Simulation summary

vacancy-compensated Ca-doped Pca2₁ Hf₀.₅Zr₀.₅O₂, Ca on 3.12% of cation sites and vacancies on 1.56% of O sites, (001) film, εxx = εyy = +1%, single SQS cell (Zr₁₆Hf₁₅CaO₆₃) / r2SCAN+rVV10 / mean Born effective charge of Ca: 2.53 e / mean Born effective charge of Hf: 5.22 e / mean Born effective charge of Zr: 5.30 e / mean Born effective charge of O: -2.63 e
vacancy-compensated Ca-doped Pca2₁ ZrO₂, Ca on 3.12% of cation sites and vacancies on 1.56% of O sites, (111) film, εxx = εyy = +1%, single SQS cell (Zr₃₁CaO₆₃) / r2SCAN+rVV10 / mean Born effective charge of Ca: 2.54 e / mean Born effective charge of Zr: 5.34 e / mean Born effective charge of O: -2.67 e